Calculations on the reaction O2* → 2 O* on Si-terminated ZrSi2(021) (axes c < a < b) with harmonic transition-state theory on rev-vdW-DF2 (remark: this method missed its lab check on barriers; it probably has a faster way to split; the saddle is mainly another motion than the bond's breaking) yield a log10 kf(200 °C) in s⁻¹ of 11.9, a log10 kf(300 °C) in s⁻¹ of 12.0, a log10 kf(400 °C) in s⁻¹ of 12.1, a log10 of the backward rate constant in site⁻¹ s⁻¹ at 300 °C and unit coverages of -30.9 and a log10 of the reaction probability per incident gas molecule at 300 °C of 0.0.
With harmonic transition-state theory on RPBE//rev-vdW-DF2, we obtain for the reaction Si3H8* + Cl* -> SiH3SiH2SiH2* + HCl* on silicon-terminated NiSi2(111) precovered with 8.7 Cl/nm² (slab cell with a surface area of 1.15 nm²) (remark: the surface itself rearranges; the layer rearranges into a higher form than its reference, and a lower one may exist; the barrier may be too high, as the path starts above the reactants' lowest state; only an estimate, as no saddle converged) a 200 °C forward rate constant per site at unit coverages, log10(k/s⁻¹) of -22.4, a 300 °C forward rate constant per site at unit coverages, log10(k/s⁻¹) of -16.4, a 400 °C forward rate constant per site at unit coverages, log10(k/s⁻¹) of -12.2 and a log10 of the backward rate constant in site⁻¹ s⁻¹ at 300 °C and unit coverages of -9.4.
Calculations on the splitting of surface-bound CH3CH2OH into surface-bound CH3CHOH and one H adatom on Mo(110) with C6H5C2H5 preadsorbed at an areal density of 1.7 nm⁻² (1.75 nm² cell, PhEt: ethylbenzene) with harmonic transition-state theory on rev-vdW-DF2 (remark: this method missed its lab check on clean surfaces' barriers; the search may have missed a lower arrangement of the layer) yield a log10 kf(200 °C) in s⁻¹ of 6.4, a log10 kf(300 °C) in s⁻¹ of 7.3, a log10 kf(400 °C) in s⁻¹ of 8.0 and a log10 of the backward rate constant in site⁻¹ s⁻¹ at 300 °C and unit coverages of 3.5.
With harmonic transition-state theory on r²SCAN+rVV10//rev-vdW-DF2, we obtain for the reaction Si2H6* + F* → SiH3SiH2* + HF* on Si-terminated MnP-type RhSi(011) (axes b < a < c) precovered with 10.1 F per nm² (slab cell with a surface area of 1.58 nm²) (remark: the same calculation in rev-vdW-DF2 missed its lab check on clean surfaces' barriers; the surface itself rearranges; an adsorbed state may be short-lived; the layer has a lower arrangement that the search missed; the barrier may be too high, as the path starts above the reactants' lowest state; the layer rearranges into a lower form than its reference; may include a further rebuilding of the surface; a lower path, on which other bonds change too, may exist) a 200 °C forward rate constant per site at unit coverages, log10(k/s⁻¹) of -19.9, a 300 °C forward rate constant per site at unit coverages, log10(k/s⁻¹) of -14.1 and a 400 °C forward rate constant per site at unit coverages, log10(k/s⁻¹) of -10.0.
With harmonic transition-state theory on r²SCAN+rVV10//rev-vdW-DF2, we obtain for the reaction CH3OH* → CH3O* + H* on Ru(0001) precovered with 1.3 hfac per nm² (1.59 nm² cell, hfac: hexafluoroacetylacetonate) (remark: the same calculation in rev-vdW-DF2 missed its lab check on clean surfaces' barriers; the barrier may be too high, as the path starts above the reactants' lowest state) a log10 kf(200 °C) in s⁻¹ of 2.2, a log10 kf(300 °C) in s⁻¹ of 4.3, a log10 kf(400 °C) in s⁻¹ of 5.7 and a log10 of the backward rate constant in site⁻¹ s⁻¹ at 300 °C and unit coverages of -1.1.
With harmonic transition-state theory on rev-vdW-DF2, we obtain for the reaction Co(acac)2* → Co(acac)* + acac* on Si-terminated CoSi2(111) precovered with 8.1 H per nm² (1.49 nm² cell, acac: acetylacetonate) (remark: this method missed its lab check on clean surfaces' barriers; the layer has a lower arrangement that the search missed; DFT didn't follow the whole path; may be too fast, as any rise to the separated fragments isn't counted) a log10 kf(200 °C) in s⁻¹ of 7.0, a log10 kf(300 °C) in s⁻¹ of 8.3, a log10 kf(400 °C) in s⁻¹ of 9.2 and a common logarithm of the reaction probability per surface collision from the gas phase at 300 °C, layer blocking not included of 0.0.
Calculations on the reaction CH3CH2OH* → CH3CH2O* + H* on Ir(111) precovered with 2.9 CH2CHCH2 per nm² (1.03 nm² cell) with harmonic transition-state theory on optB88-vdW//rev-vdW-DF2 (remark: the same calculation in rev-vdW-DF2 missed its lab check on clean surfaces' barriers) yield a log10 kf(200 °C) in s⁻¹ of 5.7, a log10 kf(300 °C) in s⁻¹ of 6.7 and a log10 kf(400 °C) in s⁻¹ of 7.5.
Calculations on the reaction Al(CH3)3* + ZrF4* → Al(CH3)3F* + ZrF3* on Al-terminated D023-ZrAl3(110) with harmonic transition-state theory on RPBE//rev-vdW-DF2 (remark: the barrier may be too low, as DFT didn't follow the whole path) yield a 200 °C forward rate constant per site at unit coverages, log10(k/s⁻¹) of -1.0, a 300 °C forward rate constant per site at unit coverages, log10(k/s⁻¹) of 1.6, a 400 °C forward rate constant per site at unit coverages, log10(k/s⁻¹) of 3.4 and a log10 of the backward rate constant in site⁻¹ s⁻¹ at 300 °C and unit coverages of 5.7.
With harmonic transition-state theory on rev-vdW-DF2, we obtain for the reaction Hf(N(CH3)2)CpN* → HfCpN* + N(CH3)2* on Hf/N-terminated HfN(100) (remark: this method missed its lab check on barriers) a log10 kf(200 °C) in s⁻¹ of -1.7, a log10 kf(300 °C) in s⁻¹ of 0.9, a log10 kf(400 °C) in s⁻¹ of 2.7 and a log10 of the backward rate constant in site⁻¹ s⁻¹ at 300 °C and unit coverages of 7.0.
With harmonic transition-state theory on r²SCAN+rVV10//rev-vdW-DF2, we obtain for the reaction SiH3CH3* → SiH2CH3* + H* on Si-terminated tetragonal MoSi2(112) precovered with 6.5 Br per nm² (1.24 nm² cell) (remark: the same calculation in rev-vdW-DF2 missed its lab check on clean surfaces' barriers; the surface itself rearranges; the layer has a lower arrangement that the search missed; the layer rearranges into a higher form than its reference, and a lower one may exist) a log10 kf(200 °C) in s⁻¹ of -0.4, a log10 kf(300 °C) in s⁻¹ of 1.6 and a log10 kf(400 °C) in s⁻¹ of 3.0.
Calculations on *CH3N(CH3)NH → *CH3N(CH2)NH + *H over Pt(111) with harmonic transition-state theory on RPBE//rev-vdW-DF2 (remark: the barrier may be too low, as DFT didn't follow the whole path) yield a log10 kf(200 °C) in s⁻¹ of 9.6, a log10 kf(300 °C) in s⁻¹ of 10.6, a log10 kf(400 °C) in s⁻¹ of 11.2 and a log10 of the backward rate constant in site⁻¹ s⁻¹ at 300 °C and unit coverages of 11.0.
Calculations on the reaction Cu(cyclo[CCHCHCHCH])(P(CH3)3)* → Cu(P(CH3)3)* + cyclo[CCHCHCHCH]* on Cu(111) with harmonic transition-state theory on optB88-vdW//rev-vdW-DF2 (remark: the same calculation in rev-vdW-DF2 missed its lab check on barriers; an adsorbate's ring lies on the surface, and has nearly left its metal) yield a log10 kf(200 °C) in s⁻¹ of 4.5, a log10 kf(300 °C) in s⁻¹ of 6.1 and a log10 kf(400 °C) in s⁻¹ of 7.3.